Computed values

When oxygen vacancy with incorporated nitrogen near the interface between amorphous SiO₂ and the amorphous InGaZnO₄ beneath it (d_int = 6.4 Å (in a-InGaZnO₄, from interface #1)) is calculated with HSE06 hybrid DFT (remark: one site in one model; this method missed its lab check), the isotropic N-14 hyperfine coupling of the atom with the most spin (charge state 0) is 28.5 MHz.
We ran HSE06 hybrid DFT on a single oxygen vacancy with an added NH unit near the amorphous HfO₂/amorphous InGa₃Zn₂O₈ heterointerface (d_int = 0.2 Å (in a-HfO₂, from interface #1)) (remark: one site in one model; this method missed its lab check) and found that its isotropic N-14 hyperfine coupling of the atom with the most spin (charge state +1) is 28.5 MHz.
We ran HSE06 hybrid DFT on an O vacancy with added NH near the interface of amorphous Al2O3 on amorphous In3GaZn2O8 (0.4 Å into the amorphous In3GaZn2O8 from interface 1) (remark: one site in one model; this method missed its lab check) and found that its isotropic N-14 hyperfine coupling of the atom with the most spin (charge state +1) is 28.6 MHz.
When an O vacancy with 2 neighboring O replaced by 2 N, near the a-HfO₂/a-In₂O₃ interface (d_int = 5.4 Å (in a-HfO₂, from interface #1)) is calculated with HSE06 hybrid DFT (remark: one site in one model; this method missed its lab check), the isotropic N-14 hyperfine coupling of the atom with the most spin (charge state +1) is 45.1 MHz.
When an O vacancy with added N near the interface of amorphous Al2O3 on amorphous InGa3Zn2O8 (1.1 Å into the amorphous InGa3Zn2O8 from interface 1) is calculated with HSE06 hybrid DFT (remark: one site in one model; this method missed its lab check), the isotropic N-14 hyperfine coupling of the atom with the most spin (charge state +3) is 25.4 MHz.
We ran HSE06 hybrid DFT on an N dangling bond (backed by three Ga) near the interface of SiO₂ on the polar faces of GaN (1.0 Å from the SiO₂/N-face GaN(0001̄) interface (interface 2), on the GaN side) (remark: one site in one model; this method missed its lab check) and found that its isotropic N-14 hyperfine coupling of the atom with the most spin (charge state 0) is 36.8 MHz.
We ran HSE06 hybrid DFT on an O vacancy with added N near the interface of amorphous Al2O3 on amorphous InGaZnO4 (1.5 Å into the amorphous InGaZnO4 from interface 1) (remark: one site in one model; the passivant doesn't stay bonded at the defect; the defect moves or rebonds away from this site; its depth differs with its charge; this method missed its lab check) and found that its isotropic N-14 hyperfine coupling of the atom with the most spin (charge state +4) is 14.4 MHz.
When oxygen vacancy with incorporated nitrogen near the interface between amorphous HfO₂ and the amorphous In₃GaZn₂O₈ beneath it (d_int = 0.5 Å (in a-In₃GaZn₂O₈, from interface #1)) is calculated with HSE06 hybrid DFT (remark: one site in one model; this method missed its lab check), the isotropic N-14 hyperfine coupling of the atom with the most spin (charge state +4) is 46.2 MHz.
We ran HSE06 hybrid DFT on oxygen vacancy with incorporated nitrogen near the interface between amorphous Al₂O₃ and the amorphous InGaZn₄O₇ beneath it (d_int = 1.9 Å (in a-Al₂O₃, from interface #1)) (remark: one site in one model; its depth differs with its charge; this method missed its lab check) and found that its isotropic N-14 hyperfine coupling of the atom with the most spin (charge state +2) is 23.6 MHz.